Calculations on Si(nPr)(OMe)3 adsorbed on bare Mo(110) (associative (non-dissociative) adsorption at 0.65 nm⁻²) with r²SCAN+rVV10 (remark: this method missed its lab check; at best metastable, as a reacted form is lower in r2SCAN+rVV10) yield an adsorption energy (negative if bound) of -1.94 eV.